r²SCAN+rVV10 predicts that AlGeTe [R-3m, no. 166] has a mean Bader effective charge QB of Al of 1.90 e, a mean Bader effective charge QB of Ge of -0.55 e and a mean Bader effective charge QB of Te of -1.35 e.
r²SCAN+rVV10 predicts that Bi3Pd4SnSr2 [P-4m2, no. 115] has a nearest-neighbour Pd–Bi distance of 2.69 Å, a nearest-neighbour Pd–Sn distance of 2.74 Å and a nearest-neighbour Sr–Pd distance of 3.54 Å.
r²SCAN predicts that CaIr2LaMg4 [Amm2, no. 38] has a La 5d orbital occupancy per atom of 2.6, a centroid of the occupied La 5d PDOS (EF = 0) of -2.23 eV, a La 4f orbital occupancy per atom of 0.2, a centroid of the occupied La 4f PDOS (EF = 0) of -1.76 eV, an Ir 5d orbital occupancy per atom of 8.7 and a centroid of the occupied Ir 5d PDOS (EF = 0) of -2.23 eV.
r²SCAN gives Ba3Pd2Ga2 [Immm] a ħω_p of 2.71 eV, a vF,rms of 4.30 ×10⁵ m/s, a resistivity–mean free path product (ρλ) of 33.2 ×10⁻¹⁶ Ω m², a ħω_p,min of 1.89 eV, a plasma frequency along the direction where it is highest of 3.77 eV and a ρ0λ along the best axis of 20.5 ×10⁻¹⁶ Ω m².
r²SCAN predicts that Sr2Ni5Zn5 [Pmmm] has a worst-axis resistivity scaling figure of merit ρ0 × λ of 23.7 ×10⁻¹⁶ Ω m².
r²SCAN shifted to the HSE06 gap + spin-orbit coupling gives BaBe2F8Pb [C2/m, no. 12] a photon energy hν at the 1 per micron onset of direct absorption of 6.44 eV, a theoretical E_onset − Eg of 0.00 eV, a photon energy hν at the 10 per micron onset of direct absorption of 6.44 eV, an optical absorption coefficient for vertical transitions at a wavelength of 589 nm of 0.00 per μm and a maximum theoretical PV efficiency for a 0.5-micrometer-thick absorber (direct absorption only) of 0.0 %.
r²SCAN gives CuPt3Y2 [P6_3/mmc, no. 194] a mean Bader atomic volume of yttrium of 14.7 Å³, a mean Bader atomic volume of platinum of 22.0 Å³ and a mean Bader atomic volume of copper of 13.2 Å³.
r²SCAN predicts that Nb14VPt [P4/mmm] has a mean Bader effective charge QB of Nb of 0.11 e, a mean Bader effective charge QB of V of 0.27 e and a mean Bader effective charge QB of Pt of -1.85 e.